Task: estimate the PET-OMat-S (machine-learned potential) result for Ti2In (I4/mmm).
Answer: Hill-averaged shear modulus G_H 36.31 GPa, VRH Young's modulus 97.47 GPa, ν (Hill average) 0.342, polycrystalline P-wave velocity 4.929 km s⁻¹, transverse elastic wave velocity in the polycrystal 2.414 km s⁻¹ and Debye temperature from elastic wave velocities 304.1 K

Q: What does MACE-MPA-0 (machine-learned potential) give for Sr4Cd2Bi3Sb (Cm)?
A: The Hill-averaged shear modulus G_H is 14.32 GPa, the VRH Young's modulus is 36.23 GPa, the ω_max(Γ) of the simulation cell is 134.4 cm-1, the alloy formation enthalpy from the Cmc21 parent compounds Sr2CdSb2 and Sr2CdBi2 is -0.642 meV atom⁻¹, the ν (Hill average) is 0.265 and the polycrystalline P-wave velocity is 2.666 km s⁻¹.

Task: estimate the PET-MAD-S 1.6 (machine-learned potential) result for Zr3C (R-3m).
Answer: Hill-averaged shear modulus G_H 64.13 GPa, VRH Young's modulus 159.4 GPa, elastic constant C11 222.7 GPa, elastic constant C12 59.92 GPa, elastic constant C13 44.68 GPa and elastic constant C33 190.6 GPa

Task: estimate the GGA-PBEsol result for LaAsP (P2_1/c).
Answer: Hill-averaged shear modulus G_H 41.84 GPa, VRH Young's modulus 104.5 GPa and ν (Hill average) 0.249

Q: What does SevenNet-0 (machine-learned potential) give for Co3Pt2NiSi3 (P3m1)?
A: The Hill-averaged shear modulus G_H is 42.13 GPa, the VRH Young's modulus is 117.4 GPa, the elastic constant C11 is 239.4 GPa, the elastic constant C12 is 151.4 GPa, the elastic constant C13 is 156.9 GPa and the elastic constant C33 is 243.4 GPa.

Task: estimate the MACE-MPA-0 (machine-learned potential) result for Ba4Ga6Al8SiGe (I-42m).
Answer: Hill-averaged shear modulus G_H 27.30 GPa, VRH Young's modulus 69.72 GPa, ω_max(Γ) of the simulation cell 272.4 cm-1, alloy formation enthalpy from the P-4m2 parent compounds Ba2Ga3Al4Ge and Ba2Ga3Al4Si -0.836 meV atom⁻¹, ν (Hill average) 0.277 and polycrystalline P-wave velocity 4.378 km s⁻¹

Q: What does SevenNet-l3i5 (machine-learned potential) give for Mg2GeO4 (R-3)?
A: The Hill-averaged shear modulus G_H is 30.21 GPa, the VRH Young's modulus is 82.16 GPa, the elastic constant C11 is 130.7 GPa, the elastic constant C12 is 83.67 GPa, the elastic constant C13 is 66.05 GPa and the elastic constant C33 is 191.5 GPa.
Experimentally, Mg2GeO4 (spinel, Fd-3m) has a shear modulus of 110 GPa (single crystal, 298 K).

Task: estimate the PET-MAD-S 1.6 (machine-learned potential) result for RaPo3 (P4/mbm).
Answer: Hill-averaged shear modulus G_H 15.11 GPa, VRH Young's modulus 38.61 GPa, elastic constant C11 41.79 GPa, elastic constant C12 21.99 GPa, elastic constant C13 19.88 GPa and elastic constant C33 54.10 GPa

Task: estimate the PET-MAD-S 1.6 (machine-learned potential) result for La4Y4Sc (I4/mmm).
Answer: Hill-averaged shear modulus G_H 10.50 GPa, VRH Young's modulus 28.45 GPa, elastic constant C11 56.24 GPa, elastic constant C12 13.15 GPa, elastic constant C13 28.52 GPa and elastic constant C33 39.74 GPa

Q: What does PET-OMat-S (machine-learned potential) give for TaTi4C5 (I4/m)?
A: The Hill-averaged shear modulus G_H is 177.9 GPa, the VRH Young's modulus is 435.4 GPa, the elastic constant C11 is 517.6 GPa, the elastic constant C12 is 141.0 GPa, the elastic constant C13 is 127.5 GPa and the elastic constant C33 is 537.2 GPa.

Q: What does PET-MAD-S 1.6 (machine-learned potential) give for YZrHCl (R3m)?
A: The Hill-averaged shear modulus G_H is 36.86 GPa, the VRH Young's modulus is 93.13 GPa, the elastic constant C11 is 111.3 GPa, the elastic constant C12 is 52.63 GPa, the elastic constant C13 is 24.84 GPa and the elastic constant C33 is 164.6 GPa.

Task: estimate the PET-MAD-S 1.6 (machine-learned potential) result for MgPdAuZn5 (C2/m).
Answer: Hill-averaged shear modulus G_H 31.03 GPa, VRH Young's modulus 83.12 GPa, ω_max(Γ) of the simulation cell 330.2 cm-1, alloy formation enthalpy from the Immm parent compounds MgPd2Zn5 and MgAu2Zn5 0.284 meV atom⁻¹, ν (Hill average) 0.339 and polycrystalline P-wave velocity 3.816 km s⁻¹

Task: estimate the r²SCAN result for AlB2PAs2 (Imm2).
Answer: Hill-averaged shear modulus G_H 90.22 GPa, VRH Young's modulus 215.4 GPa, ν (Hill average) 0.194, polycrystalline P-wave velocity 7.686 km s⁻¹, transverse elastic wave velocity in the polycrystal 4.736 km s⁻¹ and Debye temperature from elastic wave velocities 620.1 K

Q: What does GGA-PBEsol give for Ba2AuP (R3m)?
A: The Hill-averaged shear modulus G_H is 13.75 GPa, the VRH Young's modulus is 35.63 GPa, the elastic constant C11 is 46.12 GPa, the elastic constant C12 is 22.32 GPa and the elastic constant C13 is 19.70 GPa.

Q: What does rigid-ion Morse (force field) give for Zn2TiSnO6 (R3)?
A: The Hill-averaged shear modulus G_H is 100.9 GPa, the VRH Young's modulus is 257.8 GPa, the alloy formation enthalpy from the R3c parent compounds ZnTiO3 and ZnSnO3 is 0.620 meV atom⁻¹, the ν (Hill average) is 0.277, the polycrystalline P-wave velocity is 7.276 km s⁻¹ and the transverse elastic wave velocity in the polycrystal is 4.040 km s⁻¹.

Task: estimate the HSE result for BaCaAs2 (P-6m2).
Answer: Hill-averaged shear modulus G_H 25.52 GPa, VRH Young's modulus 63.58 GPa, elastic constant C11 75.94 GPa, elastic constant C12 31.40 GPa, elastic constant C13 20.55 GPa and elastic constant C33 78.31 GPa

Q: What does PET-OMat-S (machine-learned potential) give for IrPt2Sn4 (R-3m)?
A: The Hill-averaged shear modulus G_H is 36.49 GPa, the VRH Young's modulus is 98.86 GPa, the elastic constant C11 is 151.2 GPa, the elastic constant C12 is 103.1 GPa, the elastic constant C13 is 78.06 GPa and the elastic constant C33 is 201.2 GPa.

Q: What does SevenNet-0 (machine-learned potential) give for inverse perovskite Ba3PbO (Pm-3m)?
A: The Hill-averaged shear modulus G_H is 15.87 GPa, the VRH Young's modulus is 42.52 GPa, the elastic constant C11 is 62.37 GPa, the elastic constant C12 is 35.20 GPa, the elastic constant C44 is 17.59 GPa and the ν (Hill average) is 0.340.

Task: estimate the PET-OMAD-S (machine-learned potential) result for Lu6Al2N (Fm-3m).
Answer: Hill-averaged shear modulus G_H 37.58 GPa, VRH Young's modulus 96.02 GPa, elastic constant C11 107.7 GPa, elastic constant C12 54.12 GPa, elastic constant C44 47.13 GPa and ω_max(Γ) of the simulation cell 397.4 cm-1

Q: What does PET-OMat-S (machine-learned potential) give for Zr3TiCu2Au6 (I4mm)?
A: The Hill-averaged shear modulus G_H is 39.66 GPa, the VRH Young's modulus is 108.5 GPa, the ω_max(Γ) of the simulation cell is 204.7 cm-1, the alloy formation enthalpy from the P4mm parent compounds Zr2CuAu3 and Ti2CuAu3 is 9.876 meV atom⁻¹, the ν (Hill average) is 0.368 and the polycrystalline P-wave velocity is 3.876 km s⁻¹.

Task: estimate the EAM (force field) result for TaMo10 (C2/m).
Answer: Hill-averaged shear modulus G_H 119.2 GPa, VRH Young's modulus 310.2 GPa, ν (Hill average) 0.301, polycrystalline P-wave velocity 6.199 km s⁻¹, transverse elastic wave velocity in the polycrystal 3.307 km s⁻¹ and Debye temperature from elastic wave velocities 438.4 K

Q: What does r²SCAN give for Ra4TeSH4 (Cmmm)?
A: The Hill-averaged shear modulus G_H is 13.87 GPa, the VRH Young's modulus is 36.38 GPa, the alloy formation enthalpy from the I4/mmm parent compounds Ra2TeH2 and Ra2SH2 is 24.68 meV atom⁻¹, the ν (Hill average) is 0.312, the polycrystalline P-wave velocity is 2.810 km s⁻¹ and the transverse elastic wave velocity in the polycrystal is 1.470 km s⁻¹.

Task: estimate the MACE-MPA-0 (machine-learned potential) result for CuSbTe (Pnma).
Answer: Hill-averaged shear modulus G_H 13.78 GPa, VRH Young's modulus 37.38 GPa, ν (Hill average) 0.357, polycrystalline P-wave velocity 3.250 km s⁻¹, transverse elastic wave velocity in the polycrystal 1.534 km s⁻¹ and Debye temperature from elastic wave velocities 166.2 K

Q: What does PET-OMAD-S (machine-learned potential) give for La8Ag2Al (C2/m)?
A: The Hill-averaged shear modulus G_H is 9.78 GPa, the VRH Young's modulus is 27.05 GPa, the ν (Hill average) is 0.383, the polycrystalline P-wave velocity is 2.727 km s⁻¹, the transverse elastic wave velocity in the polycrystal is 1.189 km s⁻¹ and the Debye temperature from elastic wave velocities is 129.3 K.

Q: What does GGA-PBEsol give for Ni2V2O7 (C2/c) (remark: not the ground state)?
A: The Hill-averaged shear modulus G_H is 32.52 GPa, the VRH Young's modulus is 87.80 GPa, the ω_max(Γ) of the simulation cell is 919.8 cm-1, the largest single-site spin moment (m_max) is 1.477 μB, the ν (Hill average) is 0.350 and the polycrystalline P-wave velocity is 6.004 km s⁻¹.

Task: estimate the PET-OMat-S (machine-learned potential) result for ScAu8Ga2 (C2/m).
Answer: Hill-averaged shear modulus G_H 15.09 GPa, VRH Young's modulus 43.08 GPa, ν (Hill average) 0.428, polycrystalline P-wave velocity 2.847 km s⁻¹, transverse elastic wave velocity in the polycrystal 1.011 km s⁻¹ and Debye temperature from elastic wave velocities 130.5 K

Task: estimate the PET-OMat-S (machine-learned potential) result for Hf5ZrFeAs2 (Amm2).
Answer: Hill-averaged shear modulus G_H 61.46 GPa, VRH Young's modulus 159.1 GPa, ω_max(Γ) of the simulation cell 222.1 cm-1, alloy formation enthalpy from the P-62m parent compounds Zr6FeAs2 and Hf6FeAs2 15.34 meV atom⁻¹, ν (Hill average) 0.294 and polycrystalline P-wave velocity 4.263 km s⁻¹

Task: estimate the GGA-PBEsol result for Rb2KNb3O9 (P3m1).
Answer: Hill-averaged shear modulus G_H 36.39 GPa, VRH Young's modulus 98.58 GPa, ω_max(Γ) of the simulation cell 849.9 cm-1, alloy formation enthalpy from the R3m parent compounds KNbO3 and RbNbO3 1.660 meV atom⁻¹, ν (Hill average) 0.354 and polycrystalline P-wave velocity 5.520 km s⁻¹

Task: estimate the SevenNet-l3i5 (machine-learned potential) result for HfTi3Ni4Ga2Bi2 (C2).
Answer: Hill-averaged shear modulus G_H 27.78 GPa, VRH Young's modulus 77.02 GPa, ω_max(Γ) of the simulation cell 260.6 cm-1, alloy formation enthalpy from the I-42d parent compounds Hf2Ni2GaBi and Ti2Ni2GaBi 9.302 meV atom⁻¹, ν (Hill average) 0.386 and polycrystalline P-wave velocity 4.155 km s⁻¹

Task: estimate the CHGNet 0.3.0 (machine-learned potential) result for SrFeO2Cl (C2/m) (remark: not the ground state).
Answer: Hill-averaged shear modulus G_H 15.30 GPa, VRH Young's modulus 41.46 GPa, ν (Hill average) 0.355, polycrystalline P-wave velocity 4.272 km s⁻¹, transverse elastic wave velocity in the polycrystal 2.025 km s⁻¹ and Debye temperature from elastic wave velocities 255.2 K

Task: estimate the PET-MAD-S 1.6 (machine-learned potential) result for Cu4ZnCdGe2Te8 (C2).
Answer: Hill-averaged shear modulus G_H 21.30 GPa, VRH Young's modulus 55.94 GPa, ω_max(Γ) of the simulation cell 208.1 cm-1, alloy formation enthalpy from the C2 parent compounds Cu2CdGeTe4 and Cu2ZnGeTe4 2.404 meV atom⁻¹, ν (Hill average) 0.313 and polycrystalline P-wave velocity 3.635 km s⁻¹

Task: estimate the PET-OMat-S (machine-learned potential) result for MgCuAs (P6_3mc).
Answer: Hill-averaged shear modulus G_H 21.65 GPa, VRH Young's modulus 59.84 GPa, elastic constant C11 121.8 GPa, elastic constant C12 103.3 GPa, elastic constant C13 46.63 GPa and elastic constant C33 130.1 GPa